First-principles data

lone Cu adatom on Cu(111) strained biaxially by +3% / r²SCAN+rVV10 (remark: not checked against measurements) / surface migration energy by the hopping mechanism, easiest direction 0.065 eV
single Al adatom on the Ru(0001) surface / PBEsol (remark: the same calculation in r2SCAN+rVV10 missed its lab check on barriers) / surface migration energy by the hopping mechanism, easiest direction 0.180 eV